First-principles data

Nb₇Mo₄ReO₃₂ (niobium molybdenum rhenium oxide) in P1, (011̄) slab by r2SCAN meta-GGA (remark: perhaps lowered by a distortion) → surface formation energy 0.66 J/m²
Na₂S₂O₇ (021) in C2 by r2SCAN meta-GGA → surface formation energy 0.26 J/m²
PtSr₄BO₃N (013) in Imm2 by r²SCAN+rVV10 → surface formation energy 0.82 J/m²
FeNiP (iron nickel phosphide) in Pnma, (110) slab by r2SCAN meta-GGA → surface formation energy 1.58 J/m²
intermetallic Lu₂Co₃Ga (112̄3) in P6₃/mmc by r2SCAN meta-GGA → surface formation energy 1.82 J/m²
InSbO₄ (310) in I4₁md by r2SCAN meta-GGA → surface formation energy 1.33 J/m²
LiB₆C (031) in Amm2 by r2SCAN meta-GGA (remark: may be polar) → surface formation energy 2.69 J/m²
intermetallic ZrVCu₄ (100) in F4̄3m by r2SCAN meta-GGA → surface formation energy 1.95 J/m²
MoScBaRbO₆ (210) in F4̄3m by r2SCAN meta-GGA → surface formation energy 1.07 J/m²
Pt₃GaGe₅ (platinum gallium germanide) in Imm2, (010) slab by r2SCAN meta-GGA → surface formation energy 0.85 J/m²
Ba₂P₂S₆ (010) in P1̄ by r²SCAN+rVV10 → surface formation energy 0.32 J/m²
intermetallic Fe₃CoAl₄ (110) in P4/mmm by r2SCAN meta-GGA → surface formation energy 2.18 J/m²
V2AlB8 in C2/m, (001) surface by r2SCAN meta-GGA → surface formation energy 1.48 J/m²
BaHgSe2 in Pmc21, (120) surface by r²SCAN+rVV10 → surface formation energy 0.52 J/m²
AgBO₂ (010) in Cc by r2SCAN meta-GGA → surface formation energy 0.59 J/m²
Sc3Se4 in I4/mmm, (100) surface by r2SCAN meta-GGA → surface formation energy 0.42 J/m²